First-principles data

Compound & Space group & Theory & Result \\
\hline
MoMnPd$_{4}$ & P4/mmm & DFT-r2SCAN & average atomic basin volume of molybdenum from Bader analysis 13.8 Å^3; average atomic basin volume of manganese from Bader analysis 10.9 Å^3; average atomic basin volume of palladium from Bader analysis 16.1 Å^3 \\
Co$_{3}$Mn$_{5}$O$_{16}$ & Cm & r²SCAN+U & electron effective mass m$_{e}$* along the b direction 4.8 m₀; electron effective mass at 16° from c* 5.8 m₀; electron effective mass at 16° from the a axis 35 m₀ \\